Within DFT (r2SCAN), the (110) face of Ta5W3 (No. 123) is found to have a surface energy σ of 2.89 J m⁻².

Within DFT (r2SCAN), the (100) face of AlIn7P8 (No. 216) is found to have a surface energy σ of 0.98 J m⁻².

The (011) face of Ba2S4Si (No. 11) was studied in DFT (r2SCAN), where its surface energy σ equals 0.33 J m⁻².

Within DFT (r2SCAN), the (100) surface of Fe5Ir (Cmmm) is found to have a surface energy σ of 2.54 J m⁻².

The (101) surface of Gd2B4O9 (P-1) was studied in DFT (r2SCAN), where its surface energy σ equals 0.92 J m⁻².

The (102) face of AlBi2In (No. 122) was studied in DFT (PBEsol), where its surface energy σ equals 0.40 J m⁻².

Within DFT (r2SCAN), the (31-1) face of Pd7Ti3 (No. 12) is found to have a surface energy σ of 2.03 J m⁻².

The (103) face of NTiZr2 (No. 71) was studied in DFT (r2SCAN), where its surface energy σ equals 1.78 J m⁻².

The (211) face of AgCu4Er (No. 216) was studied in r2SCAN+rVV10, where its surface energy σ equals 1.89 J m⁻².

The (201) face of PdSSn (No. 198) was studied in DFT (r2SCAN), where its surface energy σ equals 0.93 J m⁻².

Within DFT (PBEsol), the (10-1) surface of Sc3SbSe2 (C2/c) is found to have a surface energy σ of 0.50 J m⁻².

Within DFT (r2SCAN), the (102) face of CdMgTe4Zn2 (No. 82) is found to have a surface energy σ of 0.32 J m⁻².

The (10-2) face of F5MgSb (No. 14) was studied in DFT (r2SCAN), where its surface energy σ equals 0.32 J m⁻².

The (112) surface of Mn3Ga2Al2 (C2/m) was studied in DFT (r2SCAN), where its surface energy σ equals 1.14 J m⁻².

The (112) surface of ZrMnAs (Pnma) was studied in r2SCAN+rVV10, where its surface energy σ equals 1.73 J m⁻².

The (31-3) face of SbSeTe (No. 12) was studied in r2SCAN+D4, where its surface energy σ equals 0.25 J m⁻².

Within DFT (r2SCAN), the (010) face of Ba2Pd (No. 62) is found to have a surface energy σ of 0.38 J m⁻².

Within r2SCAN+rVV10, the (101) surface of CdBi2 (Pnnm) is found to have a surface energy σ of 0.38 J m⁻².

The (211) surface of La8InAl7O24 (Pm-3m) was studied in DFT (r2SCAN), where its surface energy σ equals 1.57 J m⁻².

Within DFT (r2SCAN), the (01-11) face of Ba4O9Ta2 (No. 150) is found to have a surface energy σ of 0.88 J m⁻².

The (121) face of columbite O2Ti was studied in r2SCAN+rVV10, where its surface energy σ equals 1.42 J m⁻². Experimentally, O2Ti (rutile, P42/mnm) has a mean surface energy of 2.2 J/m² (anhydrous surface).

Within DFT (r2SCAN), the (101) face of AsSb31Si16Zn16 (No. 5) (remark: may be polar) is found to have a surface energy σ of 0.65 J m⁻².

Within DFT (PBEsol), the (131) face of AlC2Nb4 (No. 63) is found to have a surface energy σ of 2.64 J m⁻².

Within r2SCAN+rVV10, the (100) face of Hf2Sb3Sn (No. 115) (remark: perhaps lowered by a distortion) is found to have a surface energy σ of 1.11 J m⁻².